Computed values

Task: estimate the r2SCAN+rVV10 shifted to the HSE06 gap result for K2CeCu2Se4 [C2/m].
Answer: calculated onset above band gap 0.19 eV, onset of direct absorption at 10 per μm 1.88 eV, direct absorption at 589 nm 15 per μm and efficiency of an ideal solar cell 0.5 μm thick by direct absorption 23.8 %

Task: estimate the HSE result for C8H8Cl2CoN4 [I4122].
Answer: calculated band gap 3.64 eV

Task: estimate the r2SCAN+U shifted to the HSE06 gap result for Tl2CaNiF6 [Fm-3m].
Answer: onset of direct absorption at 10 per μm 5.60 eV, direct absorption at 589 nm 0.00 per μm and efficiency of an ideal solar cell 0.5 μm thick by direct absorption 0.0 %

Q: What does r²SCAN give for Mn3Si [Pmm2]?
A: The nearest neighbours (Mn–Mn) is 2.56 Å and the nearest neighbours (Mn–Si) is 2.58 Å.

Task: estimate the r²SCAN result for C14 Laves phase NbCo2.
Answer: mean Bader basin volume (Nb) 14.5 Å³ and mean Bader basin volume (Co) 12.4 Å³

Task: estimate the r2SCAN+rVV10 result for Cs4CeAc3Se8 [R-3m].
Answer: mean Bader charge (Cs) 0.78 e, mean Bader charge (Ce) 1.84 e, mean Bader charge (Ac) 2.00 e and mean Bader charge (Se) -1.37 e

Task: estimate the r2SCAN with spin–orbit coupling result for K2LaReO6 [Fm-3m].
Answer: valence split off energy 0.018 eV, valence spin splitting 0.00 meV, valence spin splitting coefficient α 0.00 eV Å, conduction spin splitting 0.00 meV and conduction spin splitting coefficient α 0.00 eV Å

Q: What does r²SCAN give for SrMg2Si [P4/nmm] (remark: elastically unstable)?
A: The density is 2.62 g/cm³.

Q: What does r2SCAN+rVV10 give for ThSe3 [P21/m]?
A: The hole mass (at 5° from a) is 1.6 m_e, the hole mass (along b) is 2.4 m_e and the hole mass (at 5° from the normal to the ab plane) is 8.0 m_e.

Task: estimate the r2SCAN+U result for Rb5Ti2F12 [P1].
Answer: volume 19.3 Å³/atom

Q: What does r2SCAN+rVV10 give for V2Te3 [C2/m]?
A: The net magnetic moment is 0.00 μB/atom.

Task: estimate the r2SCAN+rVV10 result for KGaCl4 [Pnma].
Answer: hole mass (along b) 2.1 m_e, hole mass (along c) 38 m_e and hole mass (along a) 43 m_e

Task: estimate the r2SCAN+rVV10 result for Sr3Y3MgSe8 [R-3m].
Answer: absorption of a small sphere in water (400 to 700 nm) 1.1 μm²/μm³ and absorption of a small sphere in water (700 to 1350 nm) 3.0 μm²/μm³

Task: estimate the r²SCAN result for YCu2Ga5 [Immm].
Answer: nearest neighbours (Cu–Ga) 2.38 Å and nearest neighbours (Y–Cu) 3.10 Å

Task: estimate the HSE result for Ca5Al2Si2N8 [Pbcn].
Answer: calculated band gap 4.01 eV

Q: What does r²SCAN give for Ca6MgZn5 [Cmmm]?
A: The mean Bader charge (Ca) is 1.27 e, the mean Bader charge (Mg) is -0.38 e and the mean Bader charge (Zn) is -1.45 e.

Task: estimate the r2SCAN shifted to the HSE06 gap result for K2Se2O5 [P1].
Answer: refractive index at long wavelengths 1.64, electronic permittivity 2.70, refractive index at 589 nm 1.67, birefringence at long wavelengths 0.149, birefringence at 589 nm 0.165 and Abbe number 32

Task: estimate the r2SCAN+rVV10 result for PdSeO3 [C2/m].
Answer: bulk over shear modulus 2.01, longitudinal sound speed 3.41 km/s, transverse sound speed 1.86 km/s, mean sound speed 2.08 km/s, Debye temperature 254 K and minimum lattice thermal conductivity 0.67 W/(m K)

Q: What does r²SCAN give for CaBiO3 [R-3]?
A: The mean Bader charge (Ca) is 1.60 e, the mean Bader charge (Bi) is 2.16 e and the mean Bader charge (O) is -1.25 e.

Task: estimate the r²SCAN result for LaPd2Si2 [I4/mmm].
Answer: elastic constant (C11) 203 GPa, elastic constant (C12) 72.4 GPa, elastic constant (C13) 102 GPa, elastic constant (C33) 203 GPa, elastic constant (C44) 71.2 GPa and elastic constant (C66) 46.4 GPa

Q: What does r2SCAN+U give for NaPuCl6 [Fm-3m]?
A: The sizes of spin moments (with spin-orbit coupling, Pu) is 3.03 μB.

Task: estimate the r²SCAN result for CrMn4Rh10Ga5 [R-3m].
Answer: states at the Fermi level per eV per atom of its element (Cr 3d) 0.92, states at the Fermi level per eV per atom of its element (Mn 3d) 0.17, states at the Fermi level per eV per atom of its element (Rh 4d) 0.31, states at the Fermi level per eV per atom of its element (Ga 4s) 0.017 and states at the Fermi level per eV per atom of its element (Ga 4p) 0.10

Task: estimate the r²SCAN result for PtSbS [P213].
Answer: interband ε2 (0.5 eV) 95, interband ε2 (0.75 eV) 38, interband ε2 (1 eV) 27, interband ε2 (1.25 eV) 14, interband ε2 (1.5 eV) 11 and interband ε2 (2 eV) 8.3

Task: estimate the r²SCAN result for La2Co2Al [Cmmm].
Answer: field gradient Vzz (La) 13.0 ×10²¹ V/m², field gradient's asymmetry (La) 0.71, quadrupole coupling size (La) 64.9 MHz, highest NQR line (La) 13.2 MHz, field gradient Vzz (Co) -3.46 ×10²¹ V/m² and field gradient's asymmetry (Co) 0.38